trigonal Ti3TaAl2C2 [P3m1, #156], +1.5% (10-10) biaxial strain by GGA-PBEsol => cell volume per atom 14.0 A^3/atom